DFT results

Within r²SCAN, CdWN2 [P63/mmc] is found to have a calculated density of 10.66 g cm⁻³, an energy relative to competing phases of 142 meV per atom, a cohesive energy of 4.86 eV/atom and a D(E$_F$) of 0.23 per eV per atom.